Computed values

Formula  Symmetry  System  Functional  Remark  Result  experiment
Cd4SSeTe2  Amm2, no. 38  -  optB88-vdW  -  average volume per atom 32 Å3/atom  -
MgYZn2Ga  I-4m2, no. 119  -  MACE-MPA-0 (machine-learned potential)  -  frequency of the lowest Γ-point optical mode (negative values denote imaginary frequencies) 88.13 cm-1  -
Ta3Ru  Immm, no. 71  -  HSE06  -  average volume per atom 17 Å3/atom  -
tungsten mononitride  P6_3mc, no. 186  -  HSE06  -  D(E) averaged from about 0.2 eV below to about 0.2 eV above EF 0.595 states/eV per atom; mean Fermi velocity ⟨vF⟩ 3.950 10⁵ m/s  -
Ra2ZrSnO6  Fm-3m, no. 225  -  LDA  -  average volume per atom 14 Å3/atom  -
CrB-type niobium monoboride  -  (010) in-plane biaxial strain of +1.5%  PET-OMat-S (machine-learned potential)  -  strain energy per atom 8.668 meV per atom; ⟨σ∥⟩ (tension positive) 7.918 GPa  -
diyttrium carbide electride  R-3m, no. 166  (0001) in-plane biaxial strain of +1.6%  HSE06  without LO-TO splitting  maximum zone-center phonon frequency (no LO-TO splitting) 382 cm-1  -
CdI2-type hafnium diselenide  -  -2.4% [11-20] uniaxial strain  r2SCAN+D3(BJ)  -  lattice parameter a 3.735 Å; unit-cell parameter c 6.224 Å; crystallographic density Dx 7.542 g cm⁻³; ⟨dNN⟩ 2.648 Å; smallest first-neighbour distance of selenium 2.648 Å; largest Se–ligand distance in the first coordination shell 2.668 Å  unstrained HfSe2 (CdI2 type, P-3m1): a = 3.748 Å; unstrained HfSe2 (P-3m1): density 7.46 g/cm³
BaMgOPo  P6_3mc, no. 186  -  PBEsol+D3(BJ)-ATM+SOC  without LO-TO splitting  maximum zone-center phonon frequency (no LO-TO splitting) 624 cm-1  -
HfRhSi2  Pmn2_1, no. 31  -  HSE12s  -  calculated bandgap 0.0 eV  -
Cs2Na2SeTe  P4mm, no. 99  -  LAK  -  calculated smallest direct gap 2.622 eV  -
Ga8N5P3  P3m1, no. 156  -  r2SCAN  without LO-TO splitting  maximum zone-center phonon frequency (no LO-TO splitting) 666 cm-1  -
MgSnP2  I-42d  -  r2SCAN  without LO-TO splitting  maximum zone-center phonon frequency (no LO-TO splitting) 365 cm-1  -
HfSeH2  R-3m, no. 166  -  r2SCAN+rVV10  -  electron band mass 0.49 m_0  -
RbK2LuBr6  R3, no. 146  -  r2SCAN+SOC  -  electron band mass 0.39 m_0  -
Ga2Al2N3As  Cmm2, no. 35  -  PBEsol  -  Debye temperature from elastic constants 547.0 K  -
SrMgPO4F  C2/c, no. 15  -  LDA  doubtful  mh* (harmonic average over directions) 2.653 m_0  -
Ca4N2ClI  P-6m2, no. 187  at p = 8 GPa  MACE-MPA-0+D3(BJ) (machine-learned potential)  -  average volume per atom 18 Å3/atom  -
Li2Hg2PSb  R3m, no. 160  -0.5% [1-100] uniaxial strain  PET-MAD-S 1.6 (machine-learned potential)  -  frequency of the lowest Γ-point optical mode (negative values denote imaginary frequencies) 22.80 cm-1  -
CaY2AlO  P4/mmm, no. 123  -  PBEsol  -  intrinsic resistivity at 300 K 24 micro-ohm cm  -
SbTeS  P-1  -  PET-OMAD-S+D3(BJ) (machine-learned potential)  -  average volume per atom 25 Å3/atom  -
SrNi  P6_3/mmc, no. 194  -  r2SCAN  -  crystallographic density Dx 4.877 g cm⁻³; ⟨dNN⟩ 2.711 Å; lattice parameter a 4.976 Å; unit-cell parameter c 4.647 Å; average distance from the Sr site to its 6 nearest neighbors 3.099 Å  -
Hf2SnN  P6_3/mmc, no. 194  constrained to the Ti2SnN lattice  HSE06  -  calculated bandgap 0.0 eV  -
Hf2PdAl3  R-3m  -  OFR2  -  D(E) averaged from about 0.2 eV below to about 0.2 eV above EF 0.823 states/eV per atom  -